Calculated properties

Formula & System & Functional & Remark & Co 2p3/2 core-level shift with respect to the substrate line [eV] \\
\hline
bare Co(0001) & surface Co atom (bonded to 9 Co, and to S of the adsorbate; level with the adsorbate-free surface's top heavy atom) beside reacted MeSO3H (split into CH3O2S (on Co) and OH (on Co)), coverage 1.19 per nm² & PBEsol ΔSCF on r²SCAN+rVV10 geometries & its lab check passed, but had no case like this; other products may be lower; about the mean of a spin-split line & -0.07 \\
bare CoSi2(111), ending in a Si-Co-Si trilayer & surface Co atom (bonded to 7 Si, and to Si of the adsorbate; 0.4 Å below the adsorbate-free surface's top heavy atom) beside reacted Si2Cl6 (split into Cl5Si2 (on Co) and Cl (on Co and Si)), coverage 0.91 per nm² & PBEsol ΔSCF on r²SCAN+rVV10 geometries & its lab check passed, but had no case like this; other products may be lower & 0.12 \\